Calculated properties

C₄H₁₅NO₁₂Si₅ in P2₁, monoclinic; r²SCAN+rVV10; hole density of states mass 15 m_e; effective density of valence states at 300 K 1.4e+21 per cm³; distance to the next valence band 0.00 eV
Br1 Rh1 S1 in C2/m, monoclinic; r²SCAN+rVV10; hole density of states mass 2.9 m_e; effective density of valence states at 300 K 1.2e+20 per cm³; distance to the next valence band 0.17 eV
thorium tritelluride (ThTe₃) in Cmcm, orthorhombic; r²SCAN+rVV10; hole density of states mass 1.2 m_e; effective density of valence states at 300 K 3.4e+19 per cm³; distance to the next valence band 0.25 eV
RbHg5Br11 in C2/m; r²SCAN+rVV10; hole density of states mass 7.2 m_e; effective density of valence states at 300 K 4.8e+20 per cm³; distance to the next valence band 0.00 eV